{"compound": "Pd8Te(110) slab", "space_group": "#139", "method": "r2SCAN", "surface energy [J/m2]": 1.3}